Calculated properties

Task: estimate the r2SCAN+rVV10 result for orthorhombic Sn2PI in Pmc21, orthorhombic ((100) in-plane biaxial strain of -0.75%) (remark: doubtful: it includes the strain energy of another functional's geometry).
Answer: total energy per atom referenced to zero strain 0.495 meV per atom

Q: What does LDA give for rhombohedral AlInNSb in R3m, rhombohedral ((0001) in-plane biaxial strain of +2%)?
A: The out-of-plane strain normal to (0001) is -1.363 %.

Q: What does MACE-MPA-0 (machine-learned potential) give for cubic Hf2YKO6 in Fm-3m, cubic?
A: The K_0 is 164 GPa.

Q: What does PBEsol give for Li2TaNbO6 in R3 (+2.4% uniaxial strain along [11-20])?
A: The unit-cell edge length a is 5.156 Å, the c-axis lattice parameter is 13.71 Å, the calculated density is 5.975 g/cc, the mean NN distance is 1.935 Å, the shortest Ta–neighbor distance in the first coordination shell is 1.902 Å and the longest center-to-vertex distance in the Ta coordination polyhedron is 2.102 Å.

Q: What does GFN1-xTB (tight binding) give for trigonal GaInN2 in P3m1, trigonal (-0.5% uniaxial strain parallel to [0001])?
A: The cell volume per atom is 14.9 Å³/atom.

Q: What does SevenNet-l3i5 (machine-learned potential) give for rhombohedral GaIn2ScO6 in R3, rhombohedral ((0001) in-plane biaxial strain of -3.6%) (remark: without LO-TO splitting)?
A: The highest phonon wavenumber at q = 0 (without LO–TO splitting) is 645 1/cm.

Task: estimate the RPBE result for NiSb2 in Pnnm (-1.5% biaxial strain in the (010) plane).
Answer: DOS within ~0.2 eV of E_F 0.428 states/eV per atom

Task: estimate the MEAM (force field) result for rock-salt titanium mononitride (-0.5% uniaxial strain parallel to [001]).
Answer: minimum optical phonon frequency ω_min at the Γ point (imaginary modes negative) 451.5 1/cm

Q: What does rev-vdW-DF2 give for orthorhombic ZrHfSi2O8 in Amm2, orthorhombic (1.5 GPa)?
A: The electron effective mass m* is 0.38 m_0.

Q: What does optB88-vdW give for orthorhombic In2Ag9Au in Cmmm, orthorhombic?
A: The formation energy per atom is -0.03 eV per atom.

Q: What does PBE give for trigonal Ga3NAs2 in P3m1, trigonal (-0.5% uniaxial strain parallel to [0001])?
A: The unit-cell edge length a is 3.812 Å, the c-axis lattice parameter is 9.334 Å, the calculated density is 5.273 g/cc, the mean NN distance is 2.230 Å, the shortest N–neighbor distance in the first coordination shell is 1.958 Å and the longest center-to-vertex distance in the N coordination polyhedron is 1.958 Å.

Task: estimate the PBEsol result for GeScSbSe4 in I-4m2.
Answer: cell volume per atom 24.1 Å³/atom